First-principles data

[HSE06] HfZrO4 in Pc, F on O's site next to Sc on Hf's site, polar orthorhombic phase, Hf and Zr in alternate (001) planes, charge -1, spin 1/2, on the O site with 2 Hf and 1 Zr at a mean 2.11 Å, about C1 symmetry, nucleus: Zr with 6 O at 2.08 to 2.27 Å and 1 F at 2.34 Å, with the most spin (remark: hardly checked against measurements for such a metal; the orbital term is left out, and may be large; the isotropic part lacks core polarization): Zr-91 spin-dipolar hyperfine constant A_dip (A∥ = A_iso + 2A_dip) = -18.4 MHz
[r²SCAN on HSE06 geometries] ZrSiO4 in I41/amd, La–La complex (La_Zr–La_Zr), charge -1, spin 1/2, about Cs symmetry, nucleus: Zr with 8 O at 2.08 to 2.32 Å, 4.53 Å from the atom with the most spin (remark: the isotropic part lacks core polarization; in a test radical the isotropic part was over 25% off the all-electron value): Zr-91 spin-dipolar hyperfine constant A_dip (A∥ = A_iso + 2A_dip) = -2.60 MHz
[DD-PBE0 on HSE06 geometries] baddeleyite (ZrO2), La–Nb complex (La_Zr–Nb_Zr), charge +1, spin 1/2, about C1 symmetry, nucleus: Zr with 7 O at 2.01 to 2.50 Å, 2.21 Å from the atom with the most spin (remark: a lower, rearranged state exists; the isotropic part lacks core polarization): Zr-91 spin-dipolar hyperfine constant A_dip (A∥ = A_iso + 2A_dip) = -1.01 MHz